First-principles data

Q: What does r²SCAN give for tetragonal Rh2NiMgN [P4/mmm]?
A: The magnesium electric field gradient (V_zz) is -0.66 ×10²¹ V/m², the electric field gradient asymmetry η at the magnesium nucleus is 0.00, the absolute value of the nuclear quadrupole coupling constant of magnesium is 3.15 MHz, the highest Mg NQR frequency is 0.946 MHz, the nickel electric field gradient (V_zz) is 6.99 ×10²¹ V/m² and the electric field gradient asymmetry η at the nickel nucleus is 0.00.

Q: What does r2SCAN+U give for triclinic Ti4Am3YO12 [P1]?
A: The yttrium electric field gradient (V_zz) is -5.94 ×10²¹ V/m² and the electric field gradient asymmetry η at the yttrium nucleus is 0.23.

Task: estimate the r²SCAN result for BiF3 [Cmcm].
Answer: bismuth electric field gradient (V_zz) -7.82 ×10²¹ V/m², electric field gradient asymmetry η at the bismuth nucleus 0.53, absolute value of the nuclear quadrupole coupling constant of bismuth 79.8 MHz and highest Bi NQR frequency 13.0 MHz

Q: What does r²SCAN give for tetragonal Al4Pd2Ca [P42/mnm]?
A: The calcium electric field gradient (V_zz) is 0.66 ×10²¹ V/m², the electric field gradient asymmetry η at the calcium nucleus is 0.49, the absolute value of the nuclear quadrupole coupling constant of calcium is 0.651 MHz, the highest Ca NQR frequency is 0.136 MHz, the palladium electric field gradient (V_zz) is 4.10 ×10²¹ V/m² and the electric field gradient asymmetry η at the palladium nucleus is 0.98.